Simulation summary

| Compound | Case | Theory | Remark | Principal component of A(¹⁷⁷Hf) with the smallest absolute value [MHz] | Hafnium-177 hyperfine interaction tensor eigenvalue with the middle absolute value [MHz] | ¹⁷⁷Hf HFC principal value Aii (greatest in magnitude) [MHz] |
|---|---|---|---|---|---|---|
| monoclinic HfO2 | Li_i, charge 0, spin 1/2, about C1 symmetry, nucleus: Hf with 7 O at 2.03 to 2.25 Å, 3.65 Å from the atom with the most spin | HSE06 | hardly checked against measurements for such a metal; this charge is never the stable one; the orbital term is left out, and may be large; the isotropic part lacks core polarization | 8.90 | 9.74 | 10.1 |